{"formula": "clean buckled-dimer Ge(100)-p(2×2)", "case": "reaction AlCl3 → AlCl2* + Cl* (dissociative adsorption), surface cell area 1.28 nm²", "xc": "transition-state theory on RPBE//r2SCAN+rVV10", "remark": "r2SCAN+rVV10 missed its lab check on barriers; the saddle may be that of another motion", "log10 of the rate coefficient in s⁻¹ for crossing the barrier out of the adsorbed state at 100 °C": 7.1, "log10 of the rate coefficient in s⁻¹ for crossing the barrier out of the adsorbed state at 200 °C": 8.3, "log10 of the rate coefficient in s⁻¹ for crossing the barrier out of the adsorbed state at 300 °C": 9.1, "log10 of the rate coefficient in s⁻¹ for crossing the barrier out of the adsorbed state at 400 °C": 9.7}
{"formula": "α-cristobalite SiO2(101) with 4.9 single silanols per nm²", "case": "reaction O-SnCl3* + H2O → O-SnCl2(OH)* + HCl (co-reactant's ligand exchange; following O-H* + SnCl4 → O-SnCl3* + HCl; the grafted Sn is bonded to one O of the surface), 1.63 nm² cell", "xc": "transition-state theory on RPBE//r2SCAN+rVV10", "remark": "r2SCAN+rVV10 missed its lab check on barriers", "common logarithm of the rate coefficient in s⁻¹ for reaction from the adsorbed state at T = 400 °C": 6.5}
{"formula": "clean strained-Si (001) surface (2×1, +1.5% in-plane strain)", "case": "reaction Ge2H6(g) → GeH3* + GeH3* (dissociative adsorption; the two halves go to facing atoms of two dimer rows) at whichever two nearby dimer atoms give the lowest path (bare Si and bare Si), surface cell area 2.44 nm²", "xc": "transition-state theory on rev-vdW-DF2//r2SCAN+rVV10", "remark": "r2SCAN+rVV10 missed its lab check on barriers; a barrierless path may exist; a spin crossing wasn't calculated; the path was followed in a higher electronic state", "log10 of the rate coefficient in s⁻¹ for crossing the barrier out of the adsorbed state at 800 °C": 9.9, "log10 of the rate coefficient in s⁻¹ for crossing the barrier out of the adsorbed state at 1000 °C": 10.4}
{"formula": "β-Si3N4(0001) surface with 6.0 NH2/nm² and 6.0 NH/nm²", "case": "reaction N-H* + N-AlMe(OiPr)* → (N)2Al(OiPr)* + CH4 (later ligand exchange; following N-H* + AlMe2(OiPr) → N-AlMe(OiPr)* + CH4; the grafted Al is bonded to one N and two NH2 of the surface), 1.50 nm² surface cell", "xc": "transition-state theory on r2SCAN+rVV10", "remark": "this method missed its lab check on barriers; a higher saddle may lie on the way; other bonds change too", "log₁₀(k/s⁻¹) for barrier crossing at 100 °C": 0.6, "log₁₀(k/s⁻¹) for barrier crossing at 200 °C": 3.3, "log₁₀(k/s⁻¹) for barrier crossing at 300 °C": 5.0, "log₁₀(k/s⁻¹) for barrier crossing at 400 °C": 6.2}
{"formula": "hydroxylated α-Al2O3(0001), with 15.3 bridging OH per nm²", "case": "reaction O-H* + O-Al(OMe)2* → (O)2Al(OMe)* + MeOH (later ligand exchange; following O-H* + Al(OMe)3 → O-Al(OMe)2* + MeOH; the grafted Al is bonded to one O and two OH of the surface), 1.37 nm² surface cell", "xc": "transition-state theory on rev-vdW-DF2//r2SCAN+rVV10", "remark": "r2SCAN+rVV10 missed its lab check on barriers; the products lie above the transition state", "log₁₀(k/s⁻¹) for barrier crossing at 100 °C": 9.7, "log₁₀(k/s⁻¹) for barrier crossing at 200 °C": 10.4, "log₁₀(k/s⁻¹) for barrier crossing at 300 °C": 10.9, "log₁₀(k/s⁻¹) for barrier crossing at 400 °C": 11.2}
{"formula": "(2×1) Si0.5Ge0.5(100) with one chlorine atom chemisorbed on each atom of the surface dimers", "case": "etch step (*Si)2GeCl2 → the surface without it + GeCl2(g) (GeCl2 leaving; once the site has reacted with 1 HCl), at the Ge that starts bonded to Cl at 2.17, Cl at 2.19, Si at 2.41 and Si at 2.43 Å, whose 2.43 Å bond breaks, whose 2.41 Å bond breaks, 1.22 nm² cell", "xc": "transition-state theory on HSE06-D3(BJ)//r2SCAN+rVV10", "remark": "r2SCAN+rVV10 missed its lab check on barriers; includes the strain of a crowded layer; one random arrangement of the alloy; the products lie above the transition state", "log10(k/s⁻¹) for barrier crossing at 25 °C": -16.0, "log10(k/s⁻¹) for barrier crossing at 250 °C": -3.3, "log10(k/s⁻¹) for barrier crossing at 600 °C": 3.5}
{"formula": "otherwise hydrogen-terminated Ge(001) 2x1 surface", "case": "reaction Br* + H* → HBr(g) (recombinative desorption) at neighbouring atoms of two dimers in one row (Ge-Br and Sn-H), surface cell area 2.56 nm²", "xc": "transition-state theory on r2SCAN+rVV10", "remark": "this method missed its lab check on barriers; the products lie above the transition state; the saddle may be that of another motion", "log10 of the rate constant in s⁻¹ at 300 °C": -1.4, "log10 of the rate constant in s⁻¹ at 400 °C": 0.9, "log10 of the rate constant in s⁻¹ at 500 °C": 2.6}
{"formula": "bare monoclinic ZrO2(-111)", "case": "reaction TiCl4 → TiCl3* + Cl* (dissociative adsorption), 1.33 nm² cell", "xc": "transition-state theory on HSE06-D3(BJ)//r2SCAN+rVV10", "remark": "r2SCAN+rVV10 missed its lab check on barriers", "common logarithm of the rate coefficient in s⁻¹ for reaction from the adsorbed state at T = 100 °C": 8.5, "common logarithm of the rate coefficient in s⁻¹ for reaction from the adsorbed state at T = 200 °C": 9.3, "common logarithm of the rate coefficient in s⁻¹ for reaction from the adsorbed state at T = 300 °C": 9.8, "common logarithm of the rate coefficient in s⁻¹ for reaction from the adsorbed state at T = 400 °C": 10.2}
{"formula": "4H-SiC(0001) saturated with OH, one on every outermost Si atom", "case": "reaction O-H* + WF6 → O-WF5* + HF (first ligand exchange), surface cell area 0.98 nm²", "xc": "transition-state theory on HSE06-D3(BJ)//r2SCAN+rVV10", "remark": "r2SCAN+rVV10 missed its lab check on barriers; a lower path may exist; on the hexagonally stacked one of this polytype's two terraces", "log10 of the rate coefficient in s⁻¹ for crossing the barrier out of the adsorbed state at 300 °C": 2.7, "log10 of the rate coefficient in s⁻¹ for crossing the barrier out of the adsorbed state at 400 °C": 3.8}
{"formula": "otherwise H-covered 2×1 surface of diamond(001)", "case": "reaction PH2* → PH* + H* (decomposition of an adsorbed fragment; the group's H moves to a surface C atom that is bonded to its site) at the two atoms of one dimer (C-PH2 and bare C), surface cell area 1.01 nm²", "xc": "transition-state theory on RPBE//r2SCAN+rVV10", "remark": "r2SCAN+rVV10 missed its lab check on barriers", "log10 of the rate constant in s⁻¹ at 700 °C": 10.3, "log10 of the rate constant in s⁻¹ at 900 °C": 10.7, "log10 of the rate constant in s⁻¹ at 1100 °C": 11.1}
{"formula": "otherwise clean GaN(10-10), with one In atom in the nearest like top site that isn't bonded to the site", "case": "reaction CH3* + H* → CH4(g) (recombinative desorption) at two bonded surface atoms (Ga-CH3 and N-H), 1.32 nm² cell", "xc": "transition-state theory on rev-vdW-DF2//r2SCAN+rVV10", "remark": "r2SCAN+rVV10 missed its lab check on barriers", "log10 of the rate constant in s⁻¹ at 700 °C": 1.7, "log10 of the rate constant in s⁻¹ at 900 °C": 3.7, "log10 of the rate constant in s⁻¹ at 1100 °C": 5.1}
{"formula": "bare MgO(100)", "case": "reaction AlMe3 → AlMe2* + Me* (dissociative adsorption), 1.41 nm² cell", "xc": "transition-state theory on r2SCAN+rVV10", "remark": "this method missed its lab check on barriers", "log10 of the rate coefficient in s⁻¹ for crossing the barrier out of the adsorbed state at 100 °C": -15.2, "log10 of the rate coefficient in s⁻¹ for crossing the barrier out of the adsorbed state at 200 °C": -9.1, "log10 of the rate coefficient in s⁻¹ for crossing the barrier out of the adsorbed state at 300 °C": -5.2, "log10 of the rate coefficient in s⁻¹ for crossing the barrier out of the adsorbed state at 400 °C": -2.4}